Simulation summary

Calculations on largely disordered Zr3Ir on amorphous ZrO2, with 4.5 interfacial O atoms per nm² with r2SCAN with HSE06 band edges (remark: a learned potential made the glass; doubtful) yield a p-type Schottky barrier of 4.293 eV.

With r2SCAN with HSE06 band edges, we obtain for Au3Ti on amorphous Al2O3 (remark: a learned potential made the glass; doubtful) a p-type Schottky barrier of 4.006 eV.

Calculations on GaN covered by amorphous Ti0.8Al0.2O1.38N0.35 with r2SCAN with hybrid band edges (remark: a learned potential made the glass) yield a valence band discontinuity (barrier for holes) of 0.02 eV.

Calculations on amorphous Ge0.5Ta0.5O1.37N0.59 on 4H-SiC with r2SCAN with hybrid band edges (remark: a learned potential made the glass) yield a valence band discontinuity (barrier for holes) of 1.223 eV.

With r2SCAN with hybrid band edges, we obtain for amorphous P0.5Ti0.5O1.93N0.21 on GaN (remark: a learned potential made the glass) a valence band discontinuity (barrier for holes) of 0.672 eV.

Calculations on 4H-SiC covered by amorphous Si0.5Ta0.5O1.93N0.21 with r2SCAN with hybrid band edges (remark: a learned potential made the glass) yield a valence band discontinuity (barrier for holes) of 2.089 eV.

With r2SCAN with hybrid band edges, we obtain for GaN covered by amorphous Hf0.8B0.2O1.16N0.5 (remark: a learned potential made the glass) a valence band discontinuity (barrier for holes) of 0.09 eV.

With r2SCAN with HSE06 band edges, we obtain for crystalline Mo3NbC4 on amorphous ZrO2 with 7 O/nm² between them (remark: a learned potential made the glass; doubtful) a p-type Schottky barrier of 3.335 eV.

With r2SCAN with hybrid band edges, we obtain for amorphous Ba0.5Ta0.5O1.27N0.32 on 4H-SiC (remark: a learned potential made the glass) a valence band discontinuity (barrier for holes) of 1.412 eV.

With r2SCAN+rVV10 with HSE06 band edges, we obtain for PbI2(0001) [P63mc] [4H polytype] contacted by PrMg(100) [Pm-3m] (remark: this method failed a lab check: a barrier's change between two metals on one substrate; 4f levels left out) a p-type Schottky barrier of 2.04 eV.

Calculations on Ca on amorphous HfSiO4 with r2SCAN with HSE06 band edges (remark: a learned potential made the glass; doubtful) yield a p-type Schottky barrier of 5.15 eV.

With r2SCAN+rVV10 with HSE06 band edges, we obtain for Pb2ZrTiO6(110) [I4mm] [perovskite (100)] contacted by Pt2Si3(10-10) [P63/mmc] (remark: this method failed a lab check: a barrier's change between two metals on one substrate) a p-type Schottky barrier of 2.33 eV.